Calculated properties

compound; system; theory; remark; energy difference ΔE relative to the polar phase [meV per 4-atom cell]
an SnS-type monolayer of SiGeSe2 (Si and Se above, Ge and Se below); in a form with the cell's two metals shifted opposite ways, on the polar form's lattice; r²SCAN+rVV10; "not checked against measurements; the gap closes away from the polar form, so it's sensitive to the k-mesh"; 290.58
an SnS-type monolayer of SiSe; second-lowest form kept from a search in a 2×2 cell, on the polar form's lattice, space group P21/m; r²SCAN+rVV10; "not checked against measurements; the gap closes away from the polar form, so it's sensitive to the k-mesh; the gap closes, so it's sensitive to the k-mesh; only roughly relaxed, and may have returned to the polar or another known form"; -526.00
monolayer of SnS-type Sn₂STe whose upper sublayer holds Sn and S and whose lower sublayer holds Sn and Te; with the ferroelectric distortion removed, ferroelectric-phase lattice kept; HSE06 on r²SCAN+rVV10 geometries; not checked against measurements; 261.30
2D SnGeSeTe sheet with the SnS prototype structure, Ge and Te on the upper face and Sn and Se on the lower face; with no polar displacement, on its own relaxed lattice; DFT (LDA); not checked against measurements; 1.68